With DD-PBE0, we obtain for tetragonal strontium hafnate a computed widest gap near the Fermi level of 6.145 eV and a computed gap between filled and empty levels of 6.145 eV. Experimentally, SrHfO3 (cubic perovskite, Pm-3m) has a band gap of 6.1 eV.

Calculations on the (100) surface of HfGeS (P4/nmm) (5.4 Å film) with DFT-HSE06 yield a work function of 4.4 eV.